Simulation summary

Pt$_3$Ir (P4/nmm, No. 129)
functional: HSEsol
theoretical band gap E$_g$: 0.00 eV

IrSr$_2$Ge (Amm2, No. 38), (010) face, d$_{slab}$ = 11.8 Å
functional: BLYP
WF: 2.75 eV